With optB88-vdW//rev-vdW-DF2, we obtain for SiCl2CH3 on the Si-terminated IrSi(011) surface (axes b < a < c) (remark: the same calculation in rev-vdW-DF2 missed its lab check) a ΔE_form (ref. CH4(g), SiH4(g), HCl(g), H2(g)) of -3.06 eV.